When monoclinic La4NiPt3Si4 [C2] is calculated with GGA-PBEsol, the K0 is 113 GPa.